Calculated properties

Compound  Case  Functional  Remark  Ionization potential of the positively poled surface [eV]  Ionization potential (IP) of the negative polar face [eV]  Electron affinity χ of the positively poled surface [eV]  P− surface electron affinity [eV]  Computed VBM–CBM gap (counting any surface states) [eV]
free-standing (011) slab of polar orthorhombic (Pca21) Hf0.5Zr0.5O2 with 6 cation layers  P ∥ c, alternating Hf/Zr planes, 1 × (OH⁻ on the P+ face, H⁺ on the P− face) adsorbed per 37 Å²  one-shot HSE06 on r2SCAN+rVV10 orbitals and geometries  not checked against measurements; sensitive to the arrangement of H; the k-mesh can miss a band edge  7.58  6.48  2.50  1.40  5.1